Simulation summary

Q: What does r²SCAN+rVV10 give for a free-standing (-111) film of 2 cation layers cut from monoclinic (P21/c) Hf0.5Zr0.5O2 (Hf and Zr in alternate planes, bare) (remark: not checked against measurements)?
A: The mean bond distance from O to its 2 nearest-neighbor cations at the surface where the vacuum level is lower is 1.97 Å, the mean Bader (AIM) charge per O atom bonded to 2 cations at the face whose vacuum level lies lower is -1.21 e, the mean bond distance from O to its 3 nearest-neighbor cations at the surface where the vacuum level is lower is 2.15 Å, the mean Bader (AIM) charge per O atom bonded to 3 cations at the face whose vacuum level lies lower is -1.34 e, the mean bond distance from O to its 4 nearest-neighbor cations at the surface where the vacuum level is lower is 2.20 Å and the mean Bader (AIM) charge per O atom bonded to 4 cations at the face whose vacuum level lies lower is -1.35 e.

Task: estimate the r²SCAN+rVV10 result for a freestanding (210)-oriented antipolar Pbca ZrO2 thin film with a thickness of 5 cation layers (Miller indices referred to a 10.1 × 5.3 × 5.1 Å cell, clean surface) (remark: not checked against measurements).
Answer: mean bond distance from O to its 2 nearest-neighbor cations at the surface where the vacuum level is lower 2.00 Å, mean Bader (AIM) charge per O atom bonded to 2 cations at the face whose vacuum level lies lower -1.25 e, mean bond distance from O to its 3 nearest-neighbor cations at the surface where the vacuum level is lower 2.12 Å and mean Bader (AIM) charge per O atom bonded to 3 cations at the face whose vacuum level lies lower -1.32 e

Task: estimate the r²SCAN+rVV10 result for an unsupported (112) nanosheet comprising 7 cationic layers of t-HfO2 (P42/nmc) (Miller indices referred to a 3.6 × 3.6 × 5.2 Å cell, clean surface) (remark: not checked against measurements; the film left that phase as it relaxed, and what it became depends on the search).
Answer: mean bond distance from O to its 2 nearest-neighbor cations at the surface where the vacuum level is lower 2.01 Å, mean Bader (AIM) charge per O atom bonded to 2 cations at the face whose vacuum level lies lower -1.26 e, mean bond distance from O to its 3 nearest-neighbor cations at the surface where the vacuum level is lower 2.10 Å and mean Bader (AIM) charge per O atom bonded to 3 cations at the face whose vacuum level lies lower -1.31 e